{"compound": "reaction BCl(OH)2(g) → BCl(OH)(g) + OH(g)", "method": "CCSD(T)//ωB97X-D3(BJ)", "remark": "not checked against measurements", "bond dissociation energy at 0 K [eV]": 6.29}
{"compound": "clean (0001) face of Al2O3 in the alpha phase", "system": "surface Al atom (bonded to 3 O, and to F of the adsorbate; 0.5 Å above the adsorbate-free surface's top heavy atom; one of 2 alike) beside reacted SiF2 (split into Si (on O) and 2 × F (on Al)), surface coverage 0.73 nm⁻²", "method": "r²SCAN on r²SCAN+rVV10 geometries", "remark": "other products may be lower", "atoms-in-molecules (AIM) charge on Al in the ground state [e]": 2.49, "Bader atomic charge q(Al) in the core-hole final state, hole charge counted [e]": 3.00}
{"compound": "gas-phase reaction SiBr(OMe)3 → Si(OMe)3 + Br", "method": "a collision-limit estimate on CCSD(T)//PBE0-D3(BJ)", "remark": "not checked against measurements", "log10 of an upper bound on the high-pressure rate constant in s⁻¹ at 200 °C": -30.2, "log10 of an upper bound on the high-pressure rate constant in s⁻¹ at 300 °C": -22.0, "log10 of an upper bound on the high-pressure rate constant in s⁻¹ at 400 °C": -16.2}
{"compound": "F adatom layer on the Si/Ti-terminated TiSi2(131) slab (Strukturbericht C54, bulk lattice parameters a < b < c)", "system": "supercell area of 1.11 nm²", "method": "rev-vdW-DF2", "Φ at 12.7 adsorbates per nm² [eV]": 6.66, "mean net charge per adsorbate from Bader analysis, coverage 12.7 per nm² [e]": -0.78}
{"compound": "AlHF* dissociation to AlH* + F* at the (0001) surface of ruthenium", "method": "harmonic transition-state theory on r²SCAN+rVV10//rev-vdW-DF2", "remark": "the same calculation in rev-vdW-DF2 missed its lab check on barriers", "log10 of the forward rate constant in s⁻¹ at 200 °C": -9.1, "log10 of the forward rate constant in s⁻¹ at 300 °C": -5.3, "log10 of the forward rate constant in s⁻¹ at 400 °C": -2.5, "common logarithm of the rate constant of the back reaction in s⁻¹ per site, at 300 °C and unit coverages": 10.4}
{"compound": "pristine molybdenum (110) substrate", "system": "surface Mo atom (bonded to 10 Mo, and to N of the adsorbate; 0.2 Å above the adsorbate-free surface's top heavy atom; one of 2 alike) beside intact adsorbed Ti(NMe2)4, surface coverage 0.89 nm⁻²", "method": "r²SCAN+rVV10", "shortest Mo-Mo bond distance [Å]": 2.68, "longest Mo–Mo bond [Å]": 3.20, "substrate–adsorbate bond distance d(Mo–N) [Å]": 2.25}
{"compound": "Sr and Ge co-doped wurtzite AlN (4.17% and 4.17% of cation sites, respectively)", "system": "fully relaxed, single Al44Sr2Ge2N48 SQS", "method": "r²SCAN+rVV10", "mean net Bader charge of Al [e]": 2.50, "mean net Bader charge of Sr [e]": 1.40, "mean net Bader charge of Ge [e]": 2.07, "mean net Bader charge of N [e]": -2.43}
{"compound": "Ta (tantalum)", "space_group": "Im-3m", "system": "iron on a tantalum site at a coherent twin boundary (CTB) on (112), with an in-plane translation away from the ideal structure", "method": "PBEsol on r²SCAN geometries", "remark": "not checked against measurements; this method finds another magnetic state", "E_seg at the site nearest the fault plane, negative for binding [eV]": 0.148, "segregation energy at the lowest-energy site near the fault (negative = bound) [eV]": 0.019}